Calculated properties

crystal & space group & method & result & experiment \\
\hline
BAs (boron arsenide) & P6_3mc & r2SCAN meta-GGA & density 5.21 g/cm³; energy above competing phases 22 meV/atom; cohesive energy 4.63 eV/atom & BAs (zincblende, F-43m): density = 5.22 g/cm³ (300 K) \\
Ta2Dy2Pb3BaO12 & R3 & r2SCAN meta-GGA & density 9.19 g/cm³; energy above competing phases 39 meV/atom & - \\
CdSrO2 & R-3m & r2SCAN meta-GGA & density 6.49 g/cm³; energy above competing phases 24 meV/atom; cohesive energy 4.22 eV/atom & - \\
Ga2BaSb2 & Pnma & HSE06+D3 & density 5.80 g/cm³; energy above competing phases 97 meV/atom & Ga2BaSb2 (orthorhombic, Pnma): density = 5.95 g/cm³ (calculated from X-ray cell) \\
Ti3MoC4 & P63/mmc & r2SCAN meta-GGA & density 5.91 g/cm³; energy above competing phases -1 meV/atom; cohesive energy 7.08 eV/atom; states at Fermi level 0.06 per eV per atom & - \\
Rb4Mg3Hg3Te8 & P-1 & r2SCAN+rVV10 & density 5.23 g/cm³; energy above competing phases 10 meV/atom; cohesive energy 2.60 eV/atom & - \\
ordered In1.5Al0.5TiSe5 & Cm & r2SCAN+rVV10 & density 5.29 g/cm³; energy above competing phases 65 meV/atom; cohesive energy 3.93 eV/atom & - \\
1T-rhodium ditelluride & - & r2SCAN meta-GGA & density 8.02 g/cm³; energy above competing phases 35 meV/atom; cohesive energy 3.76 eV/atom; states at Fermi level 0.54 per eV per atom & density = 8.26 g/cm³ (X-ray density) \\